Q: What does PBE+D4 give for a Ba3P4(010) slab [Fdd2] (9.2 Å thick) (remark: doubtful: it includes the strain energy of another functional's geometry)?
A: The surface energy per unit area is 0.57 J/m².

Q: What does PBE+D3(BJ) give for a neutral Te vacancy in Na2Li2TeSe [R3m] (24-atom cell, from the pure elements) (remark: doubtful: it includes the strain energy of another functional's geometry)?
A: The energy of formation is 3.25 eV.

Q: What does PBEsol give for a neutral P self-interstitial (P_i) in Ga2AlN2P [Cm] (vs. pure elements, 24 atoms/cell)?
A: The energy of formation is 3.29 eV.

Q: What does LDA+U give for an As substitutional on O (As_O) (next to 2 Al, 1 Cu and 1 In) in Cu2InAlO4 [P2/m] (25% As substitution)?
A: The calculated energy of the lowest unoccupied state relative to the highest occupied state is 0.000 eV.